DFT results

Compound & Case & Theory & Remark & Nuclear quadrupole coupling constant C_Q of ¹⁷O [MHz] & Asymmetry parameter η of the electric field gradient tensor \\
\hline
non-crystalline InGaZnO$_{4}$ formed by cooling at 3 kelvin per picosecond & O atom (bonded to 1 In, 1 Ga and 2 Zn at 1.82 to 2.32 Å), pristine, quenched model 5 & r²SCAN & such values missed their lab check; a learned potential made the glass & 4.03 & 0.55 \\